First-principles data

a-Al2O3 slab with 7.2 surface OH per nm², reaction CH3S* + H* → MeSH at a full inhibitor layer of methanethiol (bound by MeSH + OH* → CH3S* + H2O; 4.5 per nm²), surface cell area 1.11 nm² / rev-vdW-DF2//r²SCAN+rVV10 (remark: r2SCAN+rVV10 missed its lab check on layers' densities and losses; one patch of a glass that a learned potential made; the slab has a lower form) / ΔE_rxn (adsorbed products): 0.80 eV / ΔE_rxn to the separated products: 1.85 eV / product desorption energy: 1.04 eV
4H-SiC (P63mc), vacancy of Si, 4H polytype, charge -1, spin 3/2, on the hexagonal site of Si, about C3v symmetry, nucleus: Si with 4 C at 1.89 Å, 4.66 Å from the atom with the most spin, mean of 3 alike / DD-PBE0 on HSE06 geometries / net unpaired spin inside the atomic Voronoi polyhedron: 0.005 electrons
gaseous CF3OCF2 / ωB97M-V//ωB97X-D3(BJ) (remark: not checked against measurements) / adiabatic electron affinity: 2.31 eV
LaNiSi (I41md), r2SCAN-relaxed structure / HSE06 + Boltzmann transport with a constant mean free path (remark: the same calculation in r2SCAN missed its lab check; a component's sign depends on the scattering that is assumed) / ordinary RH (B ∥ a, B → 0, 295 K): 2.95 ×10⁻¹⁰ m³/C / 295 K low-field ordinary Hall coefficient (B along c, electrons negative, holes positive): 0.702 ×10⁻¹⁰ m³/C / ordinary ⟨RH⟩ (295 K, B → 0, orientation average): 2.20 ×10⁻¹⁰ m³/C
reactant complex of the gas-phase oxidative addition Ru(PhEt) + H2O → RuH(PhEt)(OH), triplet; PhEt: ethylbenzene / ωB97X-D3(BJ) / interatomic distance R(O-H) for the bond cleaved during the reaction: 0.97 Å / Mayer bond order of the O–H bond broken in the reaction: 0.97 / Ru-O internuclear distance for the bond formed in going from reactants to products: 2.30 Å / Mayer bond order of the Ru–O bond formed in the reaction: 0.22 / Ru-H internuclear distance for the bond formed in going from reactants to products: 2.72 Å / Mayer bond order of the Ru–H bond formed in the reaction: 0.00
La substituting for Hf paired with an O vacancy at the 180° domain wall on (110) in polar orthorhombic (Pca2₁) Hf0.5Zr0.5O2, with the tetragonal pattern reversed and the polar layers in register, cations ordered in planes that alternate along c, charge +1, defect at (0, 0, 0) and (0.25, -0.25, 0.25) of the non-polar parent's cell, 3-fold O site, one defect per 74 Å² of wall, wall moving with oxygen crossing the cation plane / PBEsol on r²SCAN+rVV10 geometries (remark: not checked against measurements; depends on the cell's width) / total barrier to moving the same area of domain wall with no defect present: 0.256 eV
amorphous 2:2:1 indium-gallium-zinc oxide, In atom (bonded to 5 O at 2.04 to 2.61 Å), non-defective cell, melt-quench realization 4 / r²SCAN (remark: such values missed their lab check, which had only other elements; a learned potential made the glass) / ¹¹⁵In quadrupolar coupling constant C_Q: -248 MHz / quadrupole asymmetry parameter η: 0.57
baddeleyite-type HfO2, interstitial carbon atom, charge +3, spin 1/2, about C1 symmetry, nucleus: O with 1 C at 1.35 Å and 3 Hf at 2.23 to 2.41 Å, 1.35 Å from the atom with the most spin / HSE06 (remark: this charge is never the stable one) / p-projected spin magnetization within the atom's PAW sphere: 0.065 electrons
amorphous 1:1:4 indium-gallium-zinc oxide, O atom (bonded to 2 In and 2 Zn; 3.17 Å from the defect) at interstitial H (charge -1; as a hydroxyl; nearest metals Ga at 2.5 Å, In at 2.5 Å, In at 2.6 Å, In at 2.7 Å and Zn at 2.8 Å) / LAK on r²SCAN geometries (remark: such values missed their lab check; a learned potential made the glass; it may ionize in a larger cell; metals trap two of the electrons, and in HSE06 such forms are almost never as stable as charge +1; includes a lasting rearrangement of the glass) / NQCC C_Q for ¹⁷O: 2.67 MHz
amorphous In-Zn oxide (In:Zn = 1:2), In atom (bonded to 4 O; to 6 O without the defect; 2.47 Å from the defect) at an O vacancy (charge 0; the missing O was bonded to 4 In; nearest metals In at 1.7 Å, In at 1.8 Å, In at 2.5 Å, Zn at 2.9 Å and In at 2.9 Å) / r²SCAN (remark: not checked against measurements; a learned potential made the glass; includes a lasting rearrangement of the glass; with the core hole its sign may differ) / In 1s binding energy shift in the initial-state approximation, relative to the In mean in the pristine film: 0.36 eV / In 1s BE shift (initial state only, same atom, defective minus pristine): 0.33 eV
bare p(2×2) buckled-dimer (100) surface of silicon modified by adding 3.4 HCl per square nanometer, recoil ejection of SiCl from the surface, SiCl with 3 Si-Si bonds to the surface given a translational kick straight out along the normal, its Si starting 1.95 Å under the highest atom, in a 1.18 nm² cell at 0 K / r²SCAN+rVV10 on r²SCAN geometries (remark: the same calculation in r2SCAN missed its lab check on differences between elements' cohesive energies) / ΔE for removal of neutral SiCl to infinity (all atoms frozen): 6.53 eV
ZrO2 in the tetragonal P42/nmc structure with Ni replacing 6.25% of the cations, charge-balanced by vacancies on 3.12% of the O sites, σ = 0, single SQS configuration, Zr30Ni2O62 / r²SCAN (remark: the same calculation in r2SCAN+rVV10 missed its lab check) / average low-frequency dielectric constant at constant strain: 40.3 / lowest principal clamped static permittivity ε^S: 20.1 / intermediate principal clamped static permittivity ε^S: 44.3 / greatest principal value of the static relative permittivity tensor at zero strain change: 56.7